{"compound": "NH3/Ni(111), clean surface", "system": "molecular adsorption, coverage 1.20 nm⁻²", "method": "r2SCAN+rVV10", "shortest bond from adsorbate N to surface Ni [Å]": 2.02, "largest change in N-H bond length on adsorption [Å]": 0.003}